First-principles data

Crystal; Method; Remark; Result
amorphous Si65N27C8 at 2.417 g/cm³; r²SCAN+rVV10; a learned potential made the glass; "Young's modulus 148 GPa; mean bond length 2.041 Å; formation energy -0.273 eV/atom; pressure -5.4 GPa"
glassy C53H47 (1.993 g/cm3); r²SCAN+rVV10; a learned potential made the glass; "Young's modulus 173 GPa; mean coordination 3.54; mean bond length 1.486 Å; formation energy 0.132 eV/atom; pressure 16 GPa"